{"compound": "orthorhombic ZrIrSi", "space_group": "Pnma", "method": "DFT-PBEsol", "ωln [meV]": 17.7, "London magnetic penetration depth of the defect-free crystal [nm]": 85, "superconducting coherence length in the clean limit [nm]": 101, "superconducting gap variation over the Fermi surface [%]": 29, "λ⟨ω²⟩ [meV²]": 293}